According to r2SCAN, rhombohedral Y2Pd6Si in No. 166 has an average interband ε₂ between 800 and 2500 nm of 26.
At the r2SCAN level, hexagonal Zr10Ga3Bi3 in No. 189 shows an average interband ε₂ between 800 and 2500 nm of 30.